First-principles data

Formula & Symmetry & Method & Result \\
\hline
CaSbO$_{3}$ & Pm$\bar{3}$m & DFT-LDA & density of states within about 0.2 eV of the Fermi level 0.142 states/eV per atom \\
intermetallic CuCoAl & Pmmm & DFT (PBEsol) & density of states within about 0.2 eV of the Fermi level 0.592 states/eV per atom; mean Fermi velocity 4.639 10⁵ m/s; shear modulus (Hill average) 67.09 GPa; Young's modulus (Hill average) 173.1 GPa; Poisson's ratio (Hill average) 0.290; longitudinal speed of sound in a polycrystal 6.135 km/s \\